First-principles data

Crystal & Space group & Functional & Remark & Result \\
\hline
half-Heusler MgPdSb & F-43m & r2SCAN with spin–orbit coupling + Boltzmann transport & the same calculation in r2SCAN missed its lab check & λ$_{mfp}$ at 295 K, from ρλ/ρ$_{e}$-ph 10.8 nm; current-weighted average mean free path of electrons at 295 K 11.6 nm \\
Al$_{8}$Mo$_{3}$ & C2/m, #12 & r2SCAN + Boltzmann transport & this method missed its lab check; it has a gap in HSE06, so may be no metal & electron mean free path at 295 K, as ρλ over the phonon-limited resistivity, xx, along a 21.4 nm; λ$_{yy}$ at 295 K from ρλ divided by the phonon-limited resistivity, along b 17.9 nm; zz component of the electron MFP at 295 K from the ρλ product over the phonon-limited resistivity 24.6 nm; λ$_{xx}$, current-weighted, at 295 K, along a 32.8 nm; current-weighted electronic mean free path along b (yy) at T = 295 K 29.6 nm; current-weighted electron mean free path at 295 K, zz 36.8 nm \\